Calculated properties

Q: What does r²SCAN give for a 2D sheet of VTe2 (strained +2% along both in-plane axes)?
A: The density of states within about 0.2 eV of the Fermi energy is 0.631 states/eV per atom, the near-EF spin polarization is 76.63 %, the maximum atom-resolved spin moment is 1.562 Bohr magnetons and the average in-plane stress (tensile positive) is 1.241 N/m.

Task: estimate the r²SCAN result for Ni6CuAl (space group P4/mmm).
Answer: density of states within about 0.2 eV of the Fermi energy 0.821 states/eV per atom, near-EF spin polarization -54.49 % and maximum atom-resolved spin moment 0.574 Bohr magnetons

Task: estimate the PBE result for RuCu (space group Pm-3m) (same cell size and shape as NiCu).
Answer: density of states within about 0.2 eV of the Fermi energy 0.945 states/eV per atom and mean magnitude of the group velocity on the Fermi surface 4.610 10⁵ m/s

Q: What does SCAN give for LaZn2 (space group P6/mmm)?
A: The density of states within about 0.2 eV of the Fermi energy is 0.995 states/eV per atom and the mean magnitude of the group velocity on the Fermi surface is 3.404 10⁵ m/s.

Task: estimate the PBE+rVV10L result for FeMnO3 (space group R-3).
Answer: density of states within about 0.2 eV of the Fermi energy 0.377 states/eV per atom, near-EF spin polarization -99.99 % and maximum atom-resolved spin moment 3.550 Bohr magnetons

Q: What does AM05 give for TaMoW2 (space group P2/m)?
A: The density of states within about 0.2 eV of the Fermi energy is 0.369 states/eV per atom and the mean magnitude of the group velocity on the Fermi surface is 7.807 10⁵ m/s.

Q: What does PBEsol give for V2MoRu3Si3 (space group Amm2) (same cell size and shape as Ta2MoRu3Si3)?
A: The density of states within about 0.2 eV of the Fermi energy is 1.037 states/eV per atom.

Q: What does PBEsol give for AlAgCu (space group Imma)?
A: The density of states within about 0.2 eV of the Fermi energy is 0.257 states/eV per atom.

Q: What does WC give for VWC2 (space group Pmm2) (same cell size and shape as TaWC2)?
A: The density of states within about 0.2 eV of the Fermi energy is 0.859 states/eV per atom and the mean magnitude of the group velocity on the Fermi surface is 2.587 10⁵ m/s.

Q: What does r²SCAN give for Re2Co4TlGa (space group R-3m) (on the lattice of Mn2Co4TlGa)?
A: The density of states within about 0.2 eV of the Fermi energy is 0.430 states/eV per atom, the near-EF spin polarization is 56.52 % and the maximum atom-resolved spin moment is 1.527 Bohr magnetons.

Task: estimate the LDA (VWN) result for Ru6AgNi (space group P-6m2).
Answer: density of states within about 0.2 eV of the Fermi energy 1.517 states/eV per atom

Q: What does PBE+SOC give for ZrNb5 (space group P2/m) (+1.5% uniaxial strain along [010], other dimensions held)?
A: The density of states within about 0.2 eV of the Fermi energy is 1.532 states/eV per atom.